{"compound": "RhRuAl2", "space_group": "Fm-3m", "method": "BEEF-vdW", "ΔE_f [eV/atom]": -0.9}
{"compound": "B20 PtAl", "space_group": "No. 198", "system": "ε_biax = +1.6% in the (111) plane, all other strains zero", "method": "r²SCAN", "remark": "without LO-TO splitting", "highest-frequency Γ mode without LO–TO splitting [cm⁻¹]": 322}
{"compound": "Cu2ZnSnSeS3", "space_group": "No. 8", "method": "MACE-MPA-0 (machine-learned potential)", "Voigt–Reuss–Hill shear modulus [GPa]": 23.26, "modulus of elasticity (Hill average) [GPa]": 61.97, "maximum phonon frequency at Γ (simulation cell) [cm⁻¹]": 290.8, "ΔH_mix relative to Cu2ZnSnS4 (P-42m) and Cu2ZnSnSe4 (P-42m) [meV per atom]": 3.487, "ν_VRH": 0.332, "aggregate compressional wave velocity V_P [km/s]": 4.411}
{"compound": "LaTlSe2", "space_group": "No. 166", "method": "r²SCAN", "V/N [Å³/atom]": 32}